We ran rev-vdW-DF2//r2SCAN+rVV10 on the reaction [C7H5O2]* + HfCl4 → Cl* + [C7H5O2]HfCl3* at a full inhibitor layer of benzoic acid (bound by PhCOOH → C7H5O2* + ½ H2; 5.4 per nm²), less one molecule per cell, on clean Cu(111) (1.48 nm² cell) (remark: not checked against measurements) and found that its reaction energy with the products still adsorbed, referenced to the separated reactants is -0.73 eV.

We ran r2SCAN+rVV10 on the reaction [C2H6N]* + Ru(EtCp)2 → EtCp* + [C2H6N]Ru(EtCp) (Ru(EtCp)2 = bis(ethylcyclopentadienyl)ruthenium) at a full inhibitor layer of (dimethylamino)trimethylsilane (bound by SiMe3(NMe2) → SiC3H9* + C2H6N*; 0.8 per nm²) on bare amorphous HfO2 (1.19 nm² cell) (remark: not checked against measurements; an unconfirmed saddle; one patch of a glass that a learned potential made) and found that its apparent activation energy relative to the separated reactants is 2.62 eV and its transition-state energy relative to the adsorbed state is 3.75 eV.

We ran rev-vdW-DF2//r2SCAN+rVV10 on the reaction OMe* + MoOCl4 → MoOCl4(OMe)* (bound by one of its O in the place of that OMe) on alpha-cristobalite SiO₂(101) with 4.9 surface OCH₃ sites/nm² (1.63 nm² cell) (remark: r2SCAN+rVV10 missed its lab check on barriers; an unconfirmed saddle) and found that its transition-state energy relative to the adsorbed state is 1.21 eV and its apparent activation energy relative to the separated reactants is 0.70 eV.

We ran transition-state theory on r2SCAN+rVV10 on the reaction MoCl5 → MoCl4* + Cl* at a full inhibitor layer of 1,2-ethanedithiol (bound by ethanedithiol → C2H5S2* + ½ H2; 3.4 per nm²) on bare TiN(100) (1.78 nm² cell, gas at 10 Pa) (remark: not checked against measurements; from a constrained structure, not a true saddle; its electronic state is in doubt; other bonds change too; the adsorbed precursor is ionized, so this holds only at about one per cell; the inhibitors move aside, over an unknown barrier; the rate leaves out the wait in a deeper state, so may be far too fast; the reference layer relaxed to a lower form; the top may be a constrained point on the way into the layer; with estimated vibrations) and found that its Arrhenius activation energy referenced to the adsorbed state at 400 °C is 0.36 eV, its log10 of the pre-exponential factor for the reaction from the adsorbed state in s⁻¹ at 400 °C is 11.2 and its log10 of the rate constant from the adsorbed state in s⁻¹ at 400 °C is 8.5.

When the reaction C4H11OSi* → CH2* + C3H9OSi* at a full inhibitor layer of methoxytrimethylsilane (bound by SiMe3(OMe) → SiC4H11O* + ½ H2; 2.5 per nm²) on bare Ru(0001) (1.57 nm² cell) is calculated with transition-state theory on rev-vdW-DF2//r2SCAN+rVV10 (remark: r2SCAN+rVV10 missed its lab check on layers' densities and losses; an unconfirmed saddle; faster ways of decomposing weren't searched; some of the layer's molecules broke further as it was packed; the product can fall back, so it assumes a further step that takes 1 s; the products may lie far above their lowest places; with estimated vibrations), the log₁₀ of the net reaction rate per surface site (s⁻¹) at 150 °C, side reactions ignored is 6.9, the log₁₀ of the net reaction rate per surface site (s⁻¹) at 250 °C, side reactions ignored is 5.6, the log₁₀ of the net reaction rate per surface site (s⁻¹) at 350 °C, side reactions ignored is 4.7 and the log₁₀ of the net reaction rate per surface site (s⁻¹) at 450 °C, side reactions ignored is 4.0.

We ran transition-state theory on optB88-vdW//r2SCAN+rVV10 on the reaction Hf(MeCp)2Me2 → C14H19Hf* + H* (by C-H scission; Hf(MeCp)2Me2 = dimethylbis(methylcyclopentadienyl)hafnium) at a full inhibitor layer of butanethiol (bound by BuSH → C4H9S* + ½ H2; 6.1 per nm²) on clean W(110) (1.48 nm² cell, gas at 10 Pa) (remark: not checked against measurements; from a constrained structure, not a true saddle; the inhibitors move aside, over an unknown barrier; with estimated vibrations) and found that its log10 of the rate constant from the adsorbed state in s⁻¹ at 250 °C is -55.3.

We ran transition-state theory on rev-vdW-DF2//r2SCAN+rVV10 on the reaction O-H* + Mo(NtBu)2(NMe2)2 → O-Mo(NtBu)2(NMe2)* + HNMe2 (Mo(NtBu)2(NMe2)2 = bis(tert-butylimido)bis(dimethylamido)molybdenum) on wurtzite CoO(0001) with 5.7 bridging OH per nm² (a model of cobalt's native oxide) (1.40 nm² cell, gas at 10 Pa) (remark: this method missed its lab check on sticking probabilities; this method nearly closes the oxide's gap) and found that its log₁₀ of the net reaction rate per surface site (s⁻¹) at 150 °C, side reactions ignored is 4.2, its log₁₀ of the net reaction rate per surface site (s⁻¹) at 250 °C, side reactions ignored is 4.1, its log₁₀ of the net reaction rate per surface site (s⁻¹) at 350 °C, side reactions ignored is 3.3 and its log₁₀ of the net reaction rate per surface site (s⁻¹) at 450 °C, side reactions ignored is 2.0.

When the reaction RuCp2 → C10H9Ru* + H* (by C-H scission; RuCp2 = bis(cyclopentadienyl)ruthenium) on pristine NiSi(010) in the Pnma setting, where b is the smallest lattice parameter (1.13 nm² cell) is calculated with r2SCAN+rVV10 (remark: this method missed its lab check on barriers; a higher saddle may lie on the way; crowded by its periodic images; the slab has a lower form), the apparent activation energy relative to the separated reactants is -0.79 eV.